First-principles data

Within PBEsol on HSE06 geometries, Y on Ge's site next to interstitial H in alpha-quartz GeO2 in P3121 (charge +1, spin 1/2, about C1 symmetry) (remark: a lower, rearranged state exists) is found to have a total germanium spin population of -0.01 electrons, a total hydrogen spin population of 0.00 electrons, a total oxygen spin population of 1.01 electrons and a total yttrium spin population of 0.00 electrons.